At the r2SCAN level, KBaBiWO6 [P21/m] shows a volume of 15.8 Å³/atom.
According to r2SCAN's bands fitted to HSE06's (with spin-orbit coupling), cuprous sulfate (Cu2SO4) [Fddd] (temperature: 600, bands: hse06, carriers: holes, doping: 19) has a band gap of the bands used, in HSE06 with spin-orbit coupling of 2.95 eV.